When Hf2N6Ti3Zr [P-3m1] is calculated with PET-MAD-S 1.6 (machine-learned potential), the shear modulus (Hill average) is 143.7 GPa, the Young's modulus (Hill average) is 357.0 GPa, the elastic constant C11 is 405.9 GPa, the elastic constant C12 is 120.9 GPa, the elastic constant C13 is 160.2 GPa and the elastic constant C33 is 384.8 GPa.